We ran r2SCAN on LaFeZr2N4 (Cmcm) and found that its unscreened plasma frequency is 1.59 eV, its v_F,rms is 1.67 ×10⁵ m/s, its figure of merit ρ_0λ is 36.0 ×10⁻¹⁶ Ω m², its minimum plasma frequency is 0.90 eV, its largest principal value of ω_p is 2.01 eV and its resistivity scaling figure of merit ρλ for the best axis is 25.2 ×10⁻¹⁶ Ω m².
When Ti₂Co₂In (No. 65) is calculated with r2SCAN, the unscreened plasma frequency is 3.73 eV, the v_F,rms is 3.77 ×10⁵ m/s, the figure of merit ρ_0λ is 14.2 ×10⁻¹⁶ Ω m², the minimum plasma frequency is 1.77 eV, the largest principal value of ω_p is 4.57 eV and the resistivity scaling figure of merit ρλ for the best axis is 9.61 ×10⁻¹⁶ Ω m².
We ran r2SCAN on YSc₈ (No. 139) and found that its unscreened plasma frequency is 2.91 eV, its v_F,rms is 3.00 ×10⁵ m/s, its figure of merit ρ_0λ is 18.7 ×10⁻¹⁶ Ω m², its minimum plasma frequency is 2.69 eV, its largest principal value of ω_p is 3.30 eV and its resistivity scaling figure of merit ρλ for the best axis is 14.4 ×10⁻¹⁶ Ω m².
We ran r2SCAN on Sc₈As₄Se₃ (No. 12) and found that its unscreened plasma frequency is 2.78 eV, its v_F,rms is 3.58 ×10⁵ m/s, its figure of merit ρ_0λ is 25.4 ×10⁻¹⁶ Ω m², its minimum plasma frequency is 2.60 eV, its largest principal value of ω_p is 2.92 eV and its resistivity scaling figure of merit ρλ for the best axis is 22.9 ×10⁻¹⁶ Ω m².